We ran r²SCAN on O₉P₂SnSr₂ (C2/c) and found that its average phonon frequency of the Sr atoms is 125 cm-1, its average phonon frequency of the Sn atoms is 211 cm-1, its average phonon frequency of the P atoms is 641 cm-1 and its average phonon frequency of the O atoms is 496 cm-1.
We ran r²SCAN on Ag2CdSiSe2S2 (Fmm2) and found that its average phonon frequency of the Ag atoms is 69 cm-1, its average phonon frequency of the Cd atoms is 91 cm-1, its average phonon frequency of the Si atoms is 363 cm-1, its average phonon frequency of the Se atoms is 151 cm-1 and its average phonon frequency of the S atoms is 255 cm-1.
When In₂Sb₄SnZn (I4̄2m) is calculated with r2SCAN+rVV10, the centroid of the phonon DOS is 123 cm-1, the first-moment Debye temperature is 236 K, the largest gap in the phonon spectrum is 0 cm-1, the zero-point energy is 22.8 meV per atom and the specific heat capacity at constant volume cV (T = 298 K) is 0.214 J/(g K).
We ran r²SCAN on YVOSe2 (C2/m) and found that its centroid of the phonon DOS is 211 cm-1, its first-moment Debye temperature is 405 K, its largest gap in the phonon spectrum is 35 cm-1, its zero-point energy is 39.3 meV per atom and its specific heat capacity at constant volume cV (T = 298 K) is 0.358 J/(g K).
When orthorhombic CKNS is calculated with r²SCAN, the average phonon frequency of the K atoms is 103 cm-1, the average phonon frequency of the C atoms is 747 cm-1, the average phonon frequency of the N atoms is 514 cm-1 and the average phonon frequency of the S atoms is 219 cm-1.
When TaO(PO4) (P4/n) is calculated with r²SCAN, the average phonon frequency of the Ta atoms is 190 cm-1, the average phonon frequency of the P atoms is 661 cm-1 and the average phonon frequency of the O atoms is 517 cm-1.
We ran r²SCAN on C₄Mg₂Na₆O₁₆S (Fd3̄) and found that its average phonon frequency of the Na atoms is 186 cm-1, its average phonon frequency of the Mg atoms is 321 cm-1, its average phonon frequency of the C atoms is 1024 cm-1, its average phonon frequency of the S atoms is 675 cm-1 and its average phonon frequency of the O atoms is 508 cm-1.
We ran r2SCAN+rVV10 on Cl₄Tc (Pbca) and found that its average phonon frequency of the Tc atoms is 192 cm-1 and its average phonon frequency of the Cl atoms is 197 cm-1.
When Br₄Cl₂Cs₂Ir (I4/mmm) is calculated with r2SCAN+rVV10, the centroid of the phonon DOS is 118 cm-1, the first-moment Debye temperature is 226 K, the largest gap in the phonon spectrum is 47 cm-1, the zero-point energy is 21.9 meV per atom and the specific heat capacity at constant volume cV (T = 298 K) is 0.255 J/(g K).
When Ti4GeSi7 (I212121) is calculated with r²SCAN, the average phonon frequency of the Ti atoms is 275 cm-1, the average phonon frequency of the Ge atoms is 176 cm-1 and the average phonon frequency of the Si atoms is 276 cm-1.
We ran r2SCAN+rVV10 on Ba₈Sb₆Sr (R3̄) and found that its average phonon frequency of the Ba atoms is 73 cm-1, its average phonon frequency of the Sr atoms is 75 cm-1 and its average phonon frequency of the Sb atoms is 88 cm-1.
When pavonite (AgBi₃S₅) is calculated with r²SCAN, the average phonon frequency of the Ag atoms is 59 cm-1, the average phonon frequency of the Bi atoms is 74 cm-1 and the average phonon frequency of the S atoms is 196 cm-1.
When NaNd₂O₆Ru (P2₁/c) is calculated with r²SCAN, the average phonon frequency of the Na atoms is 264 cm-1, the average phonon frequency of the Nd atoms is 130 cm-1, the average phonon frequency of the Ru atoms is 265 cm-1 and the average phonon frequency of the O atoms is 410 cm-1.
We ran r2SCAN+rVV10 on AlBaGaSe₄ (P4/nbm) and found that its average phonon frequency of the Ba atoms is 80 cm-1, its average phonon frequency of the Ga atoms is 177 cm-1, its average phonon frequency of the Al atoms is 319 cm-1 and its average phonon frequency of the Se atoms is 141 cm-1.
When TlScTe2 (R-3m) is calculated with r2SCAN+rVV10, the average phonon frequency of the Tl atoms is 43 cm-1, the average phonon frequency of the Sc atoms is 171 cm-1 and the average phonon frequency of the Te atoms is 94 cm-1.
We ran r²SCAN on Cu₂GeHgS₃Se (Cm) and found that its centroid of the phonon DOS is 177 cm-1, its first-moment Debye temperature is 340 K, its largest gap in the phonon spectrum is 38 cm-1, its zero-point energy is 33.0 meV per atom and its specific heat capacity at constant volume cV (T = 298 K) is 0.321 J/(g K).